Computed values

r2SCAN meta-GGA predicts that polar orthorhombic (Pca21) Hf0.5Zr0.5O2 with Sb on 18.8% of the cation sites and compensating vacancies on 4.69% of the O sites (stress-free, one quasi-random Hf13Zr13Sb6O61 cell, lowest unconstrained path found for polarization reversal in 32 formula units) (remark: not checked against measurements) has an activation barrier for ferroelectric switching of 80.1 meV per formula unit.